First-principles data

formula & symmetry & case & theory & remark & result \\
\hline
Si vacancy near the interface of pseudomorphic Ge on Si(001) & - & 0.7 Å inside Si, measured from interface 1, 2 Ge + 2 Si bonded & TASK & one site in one model; a nearby site is lower; a lower state of another sort isn't counted; the same calculation in HSE06 missed its lab check & effective correlation energy U_eff at charge state -1 0.29 eV \\
amorphous InGaZnO_x (In/Ga/Zn molar ratio 2/1/3) & - & O atom (neighbours Ga at 1.81 Å (which has 4 O), Zn at 2.05 Å (4 O), In at 2.16 Å (6 O)), pristine, quenched model 5 & r2SCAN & not checked against measurements; a learned potential made the glass & initial-state O 1s core-level binding energy shift relative to the O average in the defect-free film -0.13 eV \\
bulk crystalline PbF₂ & Fm-3m & etch reaction PbF2(s) + PMe3(g) → PbF2(PMe3)(g) & HSE06-D3(BJ)//r2SCAN+rVV10 & only r2SCAN+rVV10 has a lab check's verdict & energy of the overall reaction per atom removed 1.45 eV \\
F diffusion along the Σ7 (21-30)[0001] symmetric tilt grain boundary in hcp Ru & - & - & PBEsol & the same calculation in r2SCAN missed its lab check & total activation energy for diffusion along [0001] 0.79 eV; total activation energy for diffusion along [45̄10] 3.06 eV; activation energy difference relative to bulk diffusion, along the easiest direction -1.13 eV; activation energy in the easiest direction minus the bulk value, plus the segregation energy -3.36 eV \\
α-Al2O3 & R-3c & C on Al's site next to Mg on Al's site, charge -1, spin 1/2, about C1 symmetry & PBEsol on HSE06 geometries & - & total spin-up minus spin-down population of the Al atoms 0.06 electrons; total spin-up minus spin-down population of the C atoms 0.66 electrons; total spin-up minus spin-down population of the Mg atoms 0.00 electrons; total spin-up minus spin-down population of the O atoms 0.28 electrons \\
bare hexagonal La2O3(0001) & - & ordered monolayer of the carboxylic acid C19H38O2 (R-COOH → RCOO* + H*, R = octadecyl, H* on a surface anion), 4.99 molecules per nm², 2 per cell & BEEF-vdW on rev-vdW-DF2 geometries & this kind of calculation missed its lab check; such changes were mostly too negative; includes a rearrangement of the surface & ΔWF upon coating (vacuum-level offset, band bending not included) -0.26 eV \\
GaAs & - & Be-vacancy pair (BeGa–VGa), total magnetization (μB): 3 for q = -1, 2 for q = -2, metastable minimum for q = -1 & HISS & the spin is unsure; the pair isn't bound at some charges; the carrier changes its orbital on the way; such barriers missed their lab check, and real ones can be far lower & Marcus electron-capture barrier, q = -1 0.93 eV; hole capture barrier from Marcus theory (initial charge state -2) 0.09 eV \\
the first transition state in the aqueous cleavage of the Si-N bond of Si(OH)3-NHSi(OH)3 (a cluster model of silicon nitride) by HF with HCl & - & 3 further explicit waters, etchant at 1 mol/L, its parts already together, associative path; at this point: Si-F forms and H transfer & B3LYP-D4/C-PCM & - & interatomic distance r(Si-N) for the bond to the departing group 1.878 Å; absolute value of the imaginary frequency 215 cm^-1; silicon–fluorine separation along the forming bond 2.345 Å; entering group–reaction centre–leaving group angle 174 degrees \\
Zn5 cluster on Cu(111) & - & lowest-lying isomer found, unreacted with the support & RPBE & the same calculation in r2SCAN+rVV10 missed its lab check; a larger cell may hold a lower, longer shape & binding energy per atom relative to isolated adatoms (positive = bound) 0.02 eV; E_detach (one atom to an isolated adatom) 0.16 eV; per-atom energy with the bulk metal as zero -0.01 eV; average energy per atom needed to remove all atoms of the cluster from the surface to vacuum as free atoms 0.75 eV; fragmentation energy into adsorbed clusters of 3 and 2 atoms 0.14 eV \\
AlN(0001) with 3/4 ML of F (1 ML = one per top-layer Al atom) & - & surface Al atom (bonded to 3 N, and to Cl of the adsorbate; 1.8 Å below the adsorbate-free surface's top heavy atom; one of 2 alike) beside intact adsorbed SiH2Cl2, areal coverage of 1.00 per square nanometer & r2SCAN+rVV10 & the slab has an unscreened polarization field; at best metastable, as a reacted form is lower; a bond of the surface opens & Al-N bond length (min) 1.85 Å; longest Al–N bond length 1.87 Å; Al–Cl(ads) bond length 2.36 Å \\
aqueous H₃PO₄/H₃O⁺ scission of the Si-O bond of Si(OH)₂-O within the cyclic cluster Si(OH)₂O(SiH₂O)₄, a SiO₂ model & - & associative reaction path, 1 M etchant as a preformed complex, 3 added explicit waters & LC-ωPBE-D3(BJ)/SMD//B3LYP-D4 & this method missed its lab check; in ωB97M-V/SMD it lies below a neighboring minimum, so is no barrier from that side; the vibrations don't confirm a saddle & free energy at 25 °C of the third activated complex (cleavage of the Si-O bond) with the separated reactants taken as zero 59.6 kJ/mol \\
homogeneous gas-phase protolytic reaction between Mo(CH₂CHCH₂)₄ and HCl producing Mo(CH₂CHCH₂)₃Cl and CH₃CHCH₂ & - & - & r2SCAN-D4//ωB97X-D3(BJ) & the same calculation in ωB97M-V missed its lab check on activation energies & ΔH_TS (298 K, singlet, step 2 of 2, vs. separated reactants) 54.6 kJ/mol \\
fifth intermediate in the aqueous cleavage of the Si-Si bond of SiF3-SiH3 (a cluster model of silicon) by NH2O⁻ & - & 3 further explicit waters, etchant at 1 mol/L, associative path; at this point: with the bond broken and a new group on the center & B3LYP-D4/C-PCM & - & Si-Si bond distance (bond to the leaving group) 5.602 Å \\
the reactant complex of the gas-phase protolysis Pt(CH3)(NH2)2Cp + NH3 → Pt(NH2)3Cp + CH4 & - & singlet & ωB97X-D3(BJ) & - & H-C bond distance (bond that forms during the reaction) 2.77 Å; MBO(H–C) for the bond formed during the reaction 0.00 \\
elementary step SiH₃CH₃* ⟶ CH₃* + SiH₃* on CoSi₂(111) (Si termination) precovered with 3.6 CO/nm² & - & lateral cell area: 1.12 nm² & rev-vdW-DF2 & - & r(C···Si) of the scissile bond in the transition structure 2.45 Å; transition-state imaginary-mode wavenumber with immobile slab atoms, sign dropped 237 cm^-1; net Bader charge of the adsorbate at the transition state -0.09 e; zero-point energy contribution to the forward activation barrier -0.02 eV \\
OH-terminated SiO₂(101) (α-cristobalite, single silanols, 4.9 OH nm⁻²) & - & etch step (*O)SiCl3 + HCl(g) + H2O(g) → *OH + H2O(g) + SiCl4(g) (HCl breaking the last Si-O back bond, with H2O as the proton's relay; once the site has reacted with 2 HCl), 1.63 nm² slab model & rev-vdW-DF2//r2SCAN+rVV10 & r2SCAN+rVV10 missed its lab check on barriers; a higher saddle may lie on the way; a proton is already shared or passed in the adsorbed state; other bonds change too; the saddle covers only a later part of the step; the saddle covers only part of the step & ΔE‡ relative to the adsorbed reactants 2.00 eV; effective activation energy E_a,eff (largest rise from any state to any subsequent state, desorption included) 2.00 eV \\